Simulation summary

## the aqueous conversion of [Co(C6H4O2)(H2O)4] (octahedral, quartet, ligand bound by 2 phenolic O) to [Co(C6H5O2)(OH)(H2O)2] (trigonal bipyramidal, quartet, ligand bound by 1 phenolic O and 1 phenolic OH, protonated at coordinated phenolic O), balanced by liquid water; ligand, in any protonation state: catecholate
r2SCAN-D4/SMD//B3LYP-D4 with no outer waters results
remark: not checked against measurements
standard Gibbs energy change at 25 °C: 16.6 kJ/mol

## aqueous conversion of [Ce(HO2)3(H2O)4]⁺ (roughly bicapped square antiprismatic, singlet, ligand bound by 3 O and 3 OH, protonated at coordinated O ×3) to [Ce(HO2)3(H2O)3]⁺ (tricapped trigonal prismatic, singlet, ligand bound by 3 O and 3 OH, protonated at coordinated O ×3), balanced by liquid water; ligand, in any protonation state: peroxide
PBE0-D3(BJ)/SMD//B3LYP-D4 with no outer waters results
remark: not checked against measurements
standard Gibbs energy change at 25 °C: -5.1 kJ/mol

## the aqueous conversion of [WO2(HPO4)(OH)2(H2O)]²⁻ (distorted octahedral, singlet, ligand bound by 1 phosphoryl O, protonated at phosphoryl O) to [WO3(H2PO4)(OH)]²⁻ (trigonal bipyramidal, singlet, ligand bound by 1 phosphoryl O, protonated at phosphoryl O ×2), balanced by liquid water; ligand, in any protonation state: phosphate
r2SCAN-D4/SMD//B3LYP-D4 with no outer waters results
remark: not checked against measurements
standard Gibbs energy change at 25 °C: -2.3 kJ/mol

## the aqueous conversion of [Hf(C6H4O2)(OH)2(H2O)2] (distorted octahedral, singlet, ligand bound by 2 phenolic O) to [Hf(C6H5O2)(OH)3(H2O)2] (octahedral, singlet, ligand bound by 1 phenolic O, protonated at phenolic O), balanced by liquid water; ligand, in any protonation state: catecholate
LC-ωPBE-D3(BJ)/SMD//B3LYP-D4 with no outer waters results
remark: not checked against measurements
standard Gibbs energy change at 25 °C: 15.7 kJ/mol

## aqueous conversion of [Sr(C2H4O7P2)(H2O)5]²⁻ (distorted square antiprismatic, singlet, ligand bound by 1 alcohol OH and 2 phosphoryl O, protonated at coordinated alcohol O) to [Sr(C2H4O7P2)(H2O)3]²⁻ (octahedral, singlet, ligand bound by 3 phosphoryl O, protonated at alcohol O), balanced by liquid water; ligand, in any protonation state: 1-hydroxyethane-1,1-diphosphonate
ωB97M-V/SMD//B3LYP-D4 with no outer waters results
remark: not checked against measurements
standard Gibbs energy change at 25 °C: 12.6 kJ/mol

## the aqueous conversion of [Zr(C2H4NO2)(OH)3(H2O)] (distorted octahedral, singlet, ligand bound by 1 O on N and 1 carbonyl O, protonated at amide N) to [Zr(C2H4NO2)(OH)3] (trigonal bipyramidal, singlet, ligand bound by 1 O on N and 1 carbonyl O, protonated at amide N), balanced by liquid water; ligand, in any protonation state: acetohydroxamate
PBE0-D3(BJ)/SMD//B3LYP-D4 with no outer waters results
remark: not checked against measurements
standard Gibbs energy change at 25 °C: 9.3 kJ/mol

## aqueous conversion of [WO2(OH)2(H2O)2] (distorted octahedral, singlet) to [WO2(OH)2] (tetrahedral, singlet), balanced by liquid water
LC-ωPBE-D3(BJ)/SMD//B3LYP-D4 with no outer waters results
remark: not checked against measurements
standard Gibbs energy change at 25 °C: -1.0 kJ/mol

## aqueous conversion of [Ru(C2H7NO)2(H2O)2]³⁺ (octahedral, doublet, ligand bound by 2 alcohol OH and 2 amine N, protonated at coordinated alcohol O ×2) to [Ru(C2H6NO)(C2H8NO)(H2O)3]³⁺ (octahedral, doublet, ligand bound by 1 alcohol O, 1 alcohol OH and 1 amine N, protonated at amine N and coordinated alcohol O), balanced by liquid water; ligand, in any protonation state: ethanolamine
ωB97M-V/SMD//B3LYP-D4 with no outer waters results
remark: not checked against measurements
standard Gibbs energy change at 25 °C: 15.9 kJ/mol

## aqueous conversion of [Si(C2HO4)(OH)3(H2O)] (trigonal bipyramidal, singlet, ligand bound by 1 carboxyl O, protonated at carboxyl O) to [Si(C2HO4)(OH)3] (tetrahedral, singlet, ligand bound by 1 carboxyl O, protonated at carboxyl O), balanced by liquid water; ligand, in any protonation state: oxalate
PBE0-D3(BJ)/SMD//B3LYP-D4 with no outer waters results
remark: not checked against measurements
standard Gibbs energy change at 25 °C: -21.3 kJ/mol

## aqueous conversion of [WO2(C3H3O4)(OH)(H2O)] (distorted octahedral, singlet, ligand bound by 2 carboxyl O, protonated at carboxyl O) to [WO2(C3H3O4)(OH)(H2O)] (octahedral, singlet, ligand bound by 2 carboxyl O, protonated at carboxyl O), ligand, in any protonation state: malonate
r2SCAN-D4/SMD//B3LYP-D4 with no outer waters results
remark: not checked against measurements
standard Gibbs energy change at 25 °C: 10.8 kJ/mol

## aqueous conversion of [Al(C2H5O7P2)(H2O)4] (octahedral, singlet, ligand bound by 2 phosphoryl O, protonated at alcohol O and phosphoryl O) to [Al(C2H6O7P2)(OH)(H2O)4] (octahedral, singlet, ligand bound by 1 phosphoryl O, protonated at alcohol O and phosphoryl O ×2), balanced by liquid water; ligand, in any protonation state: 1-hydroxyethane-1,1-diphosphonate
PBE0-D3(BJ)/SMD//B3LYP-D4 with no outer waters results
remark: not checked against measurements
standard Gibbs energy change at 25 °C: 18.9 kJ/mol

## aqueous conversion of [TaO(C2H4NO2)(OH)3]⁻ (distorted octahedral, singlet, ligand bound by 1 amine N and 1 carboxyl O) to [TaO(C2H5NO2)(OH)4]⁻ (octahedral, singlet, ligand bound by 1 carboxyl O, protonated at amine N), balanced by liquid water; ligand, in any protonation state: glycinate
ωB97M-V/SMD//B3LYP-D4 with no outer waters results
remark: not checked against measurements
standard Gibbs energy change at 25 °C: 29.1 kJ/mol